Compound	Space group	Method	Result
SrK2GeCl6	R3	r²SCAN+rVV10	electric field gradient Vzz at Sr 1.31 ×10²¹ V/m²; η of the EFG at Sr 0.00; magnitude of e²qQ/h at the Sr site 9.66 MHz; max. NQR freq. (Sr) 1.61 MHz; electric field gradient Vzz at Ge 0.21 ×10²¹ V/m²; η of the EFG at Ge 0.00
Mg4Pd3Ag	R-3m	r²SCAN	absorptive part of the interband relative permittivity at 3 eV 7.6; absorptive part of the interband relative permittivity at 5 eV 2.9
Co(C4H6N8)(N3)2	P-1	HSE06	theoretical minimum direct energy gap 3.53 eV
PdRu3Y4	P4/mmm	r²SCAN	ε′(633 nm) -3.3; ε2 at 633 nm 14